| Compound | System | Theory | Remark | Result |
|---|---|---|---|---|
| OH-terminated amorphous Al2O3 (7.2 OH nm⁻²) | surface Al atom (bonded to 5 O, and to Cl of the adsorbate; 2.0 Å below the adsorbate-free surface's top heavy atom) beside intact adsorbed HfCl4, at a coverage of 0.90/nm² | PBEsol ΔSCF on r²SCAN+rVV10 geometries | its lab check passed, but had no case like this; one small patch, and a learned potential made the glass; the surface is metastable, as it has a lower form; its calibration, in a metal, may not carry over; a bond of the surface opens | Al 2p3/2 XPS binding energy referred to the vacuum level of the surface before adsorption and calibrated to a single measured peak 79.46 eV |
| clean NiAl(110) | surface Al atom (bonded to 6 Ni and 4 Al, and to Ni of the adsorbate; level with the adsorbate-free surface's top heavy atom; one of 2 alike) beside intact adsorbed Ni(CO)4, at a coverage of 1.08/nm² | RPBE ΔSCF on r²SCAN+rVV10 geometries | its lab check passed, but had no case like this; partly dissociated, with a bond stretched by over 18%; its calibration, in a metal, may not carry over; at best metastable, as a reacted form is lower | Al 2p3/2 BE (vs. E_F, one-point calibration to experiment) 72.66 eV |